Calculated properties

an O vacancy near the interface of SiO2 on the polar faces of GaN, 1.8 Å into the amorphous SiO2 from interface 2, the N face, (000-1), of GaN against SiO2, at a site bonded to 1 Ga + 1 Si | HISS (remark: one site in one model; the defect moves or rebonds away from this site; not converged with the cell's size; the same calculation in HSE06 missed its lab check) | +2/0 trap level above the GaN valence band edge: 2.34 eV
Ga vacancy near the interface of Al2O3 on GaN(0001), 6.1 Å inside GaN from its Ga-polar (0001) interface with Al₂O₃ (interface 1), bonded to 4 N | r2SCAN (remark: one site in one model; one charge is only metastable; the defect moves or rebonds away from this site; a broken-symmetry spin state; the same calculation in HSE06 missed its lab check) | +2/+1 trap level above the GaN valence band edge: -0.04 eV
an N vacancy near the interface of pseudomorphic Al0.25Ga0.75N on GaN(0001), 6.0 Å into the Al0.25Ga0.75N from interface 1, the Ga face, (0001), of GaN against Al0.25Ga0.75N, at a site bonded to 1 Al + 3 Ga | r2SCAN (remark: one site in one model; the same calculation in HSE06 missed its lab check) | +3/+1 trap level above the GaN valence band edge: 0.08 eV
Ga dangling bond (backed by three N) with Si in place of the Ga near the interface of Si3N4 on the polar faces of GaN, distance from interface 1 0.6 Å, within GaN, (0001) Ga-face in contact with Si₃N₄ | r2SCAN (remark: one site in one model; the defect moves or rebonds away from this site; a nearby site is lower; its depth differs with its charge; the same calculation in HSE06 missed its lab check) | +2/+1 trap level above the GaN valence band edge: 1.13 eV